Pd5Au2Zn2 [C2/m], (001) surface, 11.3 Å film by vdW-DF3-opt1 → electronic density of states near the Fermi level (within about 0.2 eV) 0.611 states/eV per atom